Calculated properties

[r2SCAN+U] elpasolite Rb2KFeF6(110) surface, top layer 2 F, then Rb2KFeF2: magnetic moment within the atomic spheres of the uppermost Fe atoms = 4.04 μB
[DFT (r2SCAN)] manganese tetraboride(100) surface in Pnnm, top layer half a plane of Mn, then B: magnetic moment within the atomic spheres of the uppermost Mn atoms = 3.05 μB
[DFT (r2SCAN)] wurtzite-stannite Cu2MnGeSe4(010) surface, top layer 2 Se, then 2 Cu: magnetic moment within the atomic spheres of the uppermost Mn atoms = 4.26 μB
[r2SCAN+U] Na2MnP2O7 in P-1, (001) surface, ending in NaO over P: magnetic moment within the atomic spheres of the uppermost Mn atoms = 4.23 μB
[r2SCAN+rVV10] Ag1 Cr2 Te4(111) surface in Fd-3m, top layer half a plane of Cr, then Ag: magnetic moment within the atomic spheres of the uppermost Cr atoms = 3.60 μB
[DFT (r2SCAN)] Ag2 Ni1 O2 Se2 Sr2(001) surface in I4/mmm, top layer half a plane of Ag, then Se: magnetic moment within the atomic spheres of the uppermost Ni atoms = 1.50 μB
[DFT (r2SCAN)] Fe2MnGa in P4/mmm, (111) surface, ending in Fe2MnGa over Fe2MnGa: magnetic moment within the atomic spheres of the uppermost Mn atoms = 3.70 μB, magnetic moment within the atomic spheres of the uppermost Fe atoms = 2.83 μB
[DFT (r2SCAN)] Ba1 Co1 N3(11-1) surface in C2/m, top layer N, then N and N: magnetic moment within the atomic spheres of the uppermost Co atoms = 0.99 μB
[r2SCAN+U] F6 Ni1 Pb1(0001) surface in R-3, top layer half a plane of Ni, then 3 F: magnetic moment within the atomic spheres of the uppermost Ni atoms = 1.74 μB
[DFT (r2SCAN)] Al1 Cr1 S4 Zn1(101) surface in Imma, top layer half a plane of Al, then Zn: magnetic moment within the atomic spheres of the uppermost Cr atoms = 2.73 μB
[DFT (r2SCAN)] Co2 In1 Tb1(100) surface in Pmma, top layer half a plane of Co, then TbCoIn (remark: 4f moments left out): magnetic moment within the atomic spheres of the uppermost Co atoms = 2.03 μB
[DFT (r2SCAN)] C12 La21 Mn8 Sn7(110) surface in Fm-3m, top layer 2 Sn, then 2 La and 5 La: magnetic moment within the atomic spheres of the uppermost Mn atoms = 2.83 μB
[DFT (r2SCAN)] B2 Ba2 Cl1 O6 Yb1(001) surface in P21/m, top layer Ba, then Cl: magnetic moment within the atomic spheres of the uppermost Yb atoms = 0.93 μB
[DFT (r2SCAN)] Sc8CoCu2 in C2/m, (100) surface, ending in Sc over Cu: magnetic moment within the atomic spheres of the uppermost Co atoms = 0.56 μB
[DFT (r2SCAN)] YCo5 in P6/mmm, (10-11) surface, ending in half a plane of Co over Co and YCo2: magnetic moment within the atomic spheres of the uppermost Co atoms = 2.04 μB
[DFT (r2SCAN)] Bi12 Ni1 O20(110) surface in I23, top layer half a plane of Bi, then 3 O: magnetic moment within the atomic spheres of the uppermost O atoms = 0.02 μB, magnetic moment within the atomic spheres of the uppermost Ni atoms = 1.92 μB
[DFT (r2SCAN)] Ti3Bi2 in R-3m, (01-12) surface, ending in Bi over Ti: magnetic moment within the atomic spheres of the uppermost Ti atoms = 0.84 μB
[DFT (r2SCAN)] Mn3B in Cmcm, (021) surface, ending in Mn over MnB: magnetic moment within the atomic spheres of the uppermost Mn atoms = 3.80 μB
[DFT (r2SCAN)] Mn2 Nb1(10-11) surface in P63/mmc, top layer half a plane of Mn, then 2 Mn: magnetic moment within the atomic spheres of the uppermost Mn atoms = 4.07 μB
[r2SCAN+U] CrVO4-type vanadium(III) phosphate(001) surface, top layer half a plane of V, then O: magnetic moment within the atomic spheres of the uppermost V atoms = 1.48 μB
[DFT (r2SCAN)] tetragonal Heusler Rh2FeSn(112) surface, top layer Rh2FeSn, then Rh2FeSn: magnetic moment within the atomic spheres of the uppermost Rh atoms = 0.47 μB, magnetic moment within the atomic spheres of the uppermost Fe atoms = 3.45 μB
[DFT (r2SCAN)] ErFe2Ge2 in I4/mmm, (001) surface, ending in half a plane of Er over Ge (remark: 4f moments left out): magnetic moment within the atomic spheres of the uppermost Fe atoms = 2.74 μB
[DFT (r2SCAN)] Sr2LaPtO6 in P21/c, (010) surface, ending in O over O and Sr: magnetic moment within the atomic spheres of the uppermost Pt atoms = 0.32 μB
[r2SCAN+U] Ba2 O4 V1(001) surface in I4/mmm, top layer BaO, then VO2: magnetic moment within the atomic spheres of the uppermost V atoms = 0.77 μB